DFT results

Compound & Space group & Case & Method & Remark & Result \\
\hline
monoclinic hafnium oxide & P2$_1$/c & Mg$_{\mathrm{Hf}}$-Nb$_{\mathrm{Hf}}$ associate, global-minimum configuration found for each charge state & HSE06 & not checked against measurements & change in formation energy at a hydrostatic volume change of -1.5% (charge -1, Fermi level at the valence band top) -64 meV; change in formation energy at a hydrostatic volume change of +1.5% (charge -1, Fermi level at the valence band top) 73 meV; change in formation energy at -2% biaxial strain in the (001) plane (charge -1, Fermi level at the valence band top) -103 meV; change in formation energy at +2% biaxial strain in the (001) plane (charge -1, Fermi level at the valence band top) 62 meV; change in formation energy at -1% strain under uniaxial stress along [100] (charge -1, Fermi level at the valence band top) 19 meV; change in formation energy at +1% strain under uniaxial stress along [100] (charge -1, Fermi level at the valence band top) -18 meV \\
(101) surface of α-cristobalite SiO$_2$ with 4.9 Q³ silanols per nm² & - & reaction O-Si(SiCl3)Cl2* + H2O → O-SiCl2(OH)* + SiHCl3 (co-reactant's ligand exchange; following O-H* + Si2Cl6 → O-Si(SiCl3)Cl2* + HCl; the grafted Si is bonded to one O of the surface; SiCl3 = trichlorosilyl), 1.63 nm² supercell & transition-state theory on RPBE//r²SCAN+rVV10 & r2SCAN+rVV10 missed its lab check on barriers; a higher saddle may lie on the way; other bonds change too & log10 of the rate of crossing the barrier in s⁻¹ (from the gas at 1 Torr, per free site, 100 °C) -19.3; log10 of the rate of crossing the barrier in s⁻¹ (from the gas at 1 Torr, per free site, 200 °C) -14.9; log10 of the rate of crossing the barrier in s⁻¹ (from the gas at 1 Torr, per free site, 300 °C) -12.0; log10 of the rate of crossing the barrier in s⁻¹ (from the gas at 1 Torr, per free site, 400 °C) -9.9; log10 of the rate constant of crossing the barrier in s⁻¹ (from the adsorbed state, 100 °C) -13.3; log10 of the rate constant of crossing the barrier in s⁻¹ (from the adsorbed state, 200 °C) -7.9 \\